Computed values

| Compound | Space group | Case | Method | Remark | Result |
|---|---|---|---|---|---|
| amorphous Si₃N₄ film surface with NH₂ and NH site densities of 4.3 and 4.3 nm⁻², respectively | - | reaction PhCOOH → C7H5O2* + H* (PhCOOH = benzoic acid), simulation cell cross-section 1.16 nm² | rev-vdW-DF2//r2SCAN+rVV10 | not checked against measurements; its edge-sharing tetrahedra may be unusually reactive; one patch of a glass that a learned potential made; the slab has a lower form | reaction energy from the separated reactants to the adsorbed products -1.26 eV |
| amorphous indium gallium zinc oxide with an atomic ratio of In:Ga:Zn = 3:2:1 | - | O atom (bonded to 3 In; 3.78 Å from the defect) at an O vacancy (charge +2; the missing O was bonded to 2 In and 1 Ga; nearest metals In at 2.0 Å, In at 2.4 Å, Ga at 2.6 Å, Ga at 3.0 Å and Ga at 3.4 Å) | HSE06 on r2SCAN geometries | such values missed their lab check; a learned potential made the glass | ¹⁷O quadrupolar coupling constant C_Q 5.16 MHz |
| Pca2₁ ZrO₂ with 25% Ti on the cation sites | - | stress-free, one Zr₂₄Ti₈O₆₄ SQS, homogeneous ferroelectric reversal, oxygen shifting across the cation planes via the Pbcm phase | LDA | not checked against measurements | ΔEsw (switching barrier) 87.5 meV per formula unit; relative energy of the reversed state (initial state = 0, dopants not redistributed) -1.4 meV per formula unit; spontaneous polarisation along c, taken as half the switched charge 67.9 μC/cm² |
| isolated neutral Mg–Co atom pair | - | energy: CM frame, scattering: classical, potential: repulsive part, state: lowest found | scalar-relativistic LDA | not checked against measurements | diffusion cross-section Q⁽¹⁾ at E = 100 eV 2.73 Å²; diffusion cross-section Q⁽¹⁾ at E = 300 eV 1.61 Å²; diffusion cross-section Q⁽¹⁾ at E = 1000 eV 0.759 Å²; diffusion cross-section Q⁽¹⁾ at E = 3000 eV 0.350 Å² |
| the gas-phase reaction Ti(CH3)2Cp2 → Ti(CH3)2Cp + Cp | - | - | r2SCAN-D4//PBE0-D3(BJ) | not checked against measurements | enthalpy change for the reaction at 298 K 320.9 kJ/mol |
| AlN (aluminum nitride) | P6₃mc | ordered alloy formed by replacing 1 out of every 2 Al atoms with B, wurtzite, charge-neutral AlBN₂ supercell, space group P3m1, B occupying entire (0001) planes, uniaxial tension along [0001], other stress components relaxed | PBEsol | - | tensile stress (true) at 15% extension 55.5 GPa; tensile stress (true) at 16.2% extension 54.9 GPa; tensile stress (true) at 17.5% extension 53.2 GPa |
| isolated slab with 3 metal-atom layers built from bulk P42/nmc ZrO₂ in the (110) orientation | - | indices based on a 3.6 × 3.6 × 5.2 Å unit cell, bare surfaces | one-shot HSE06 on r2SCAN+rVV10 orbitals and geometries | not checked against measurements | parent-crystal ΔE vs. bulk monoclinic (P21/c) 96.6 meV per cation |
| a-In-Zn-O (cation ratio In:Zn = 1:2) | - | O atom (bonded to 3 In and 1 Zn; 3.22 Å from the defect) at an O vacancy (charge 0; the missing O was bonded to 2 In and 2 Zn; nearest metals Zn at 1.7 Å, In at 1.8 Å, In at 2.1 Å, Zn at 2.9 Å and Zn at 3.5 Å) | r2SCAN | such values missed their lab check; a learned potential made the glass; it may ionize in a larger cell; the sign means little, as η is near 1 | ¹⁷O quadrupolar coupling constant C_Q 1.83 MHz; quadrupole asymmetry parameter η 0.98 |